First-principles data

OH-terminated α-cristobalite SiO₂(101) with 4.9 single Si-OH groups per nm², band of the umbrella of CH3 bonded to Al (2 modes per cell) at the reacting site after the step O-SiMe3* + AlMe3 → O-AlMe2* + SiMe4 (earlier: SiMe3(NMe2) binds at O-H and loses NMe2 as HNMe2), 1.6 nm² cell by r2SCAN+rVV10 (remark: such values missed their lab check in r2SCAN+rVV10; the product may have lower forms) -> min. harmonic freq. in the band 1204 cm⁻¹, maximum harmonic wavenumber among the band's modes 1216 cm⁻¹